| Compound | Space group | Case | Method | Energy of formation [eV/atom] | measured |
|---|---|---|---|---|---|
| Hf9Mo4Ge | P63/mmc | - | r2SCAN | -0.23 | - |
| GdSc15O24 | No. 1 | - | r2SCAN | -3.77 | - |
| KCuIn2S4 | No. 160 | - | r²SCAN+rVV10 | -0.84 | - |
| Zr5PdGe2 | No. 63 | - | r2SCAN | -0.69 | - |
| YBi (yttrium monobismuthide) | No. 139 | NM calculation | r2SCAN | -0.95 | YBi (NaCl type, Fm-3m): formation enthalpy = -44 kcal/mol |
| rock-salt calcium monotelluride | No. 225 | - | HSE06 | -1.85 | formation enthalpy = -63 kcal/mol |
| Cs2ZrTi3O9 | No. 176 | - | r2SCAN | -3.16 | - |
| Tl3Ga9O2S13 | No. 174 | - | r2SCAN | -0.96 | - |
| SiC (carborundum) | No. 166 | - | r2SCAN | -0.22 | SiC (phase not stated): formation enthalpy = -15 kcal/mol (298 K) |
| KNb3Mo2O14 | No. 166 | - | HSE06 | -2.42 | - |
| TiMnFe4Si2 | No. 166 | - | r2SCAN | -0.34 | - |
| MoSiO5 | No. 13 | - | r²SCAN+U+rVV10 | -2.34 | - |